First-principles data

ScLiTe2 (scandium lithium telluride) (R3m) / r2SCAN / hole effective mass (harmonic mean over directions): 0.308 m₀
intermetallic ZrAuZn (P63/mmc) / r2SCAN-L / computed Eg: 0.00 eV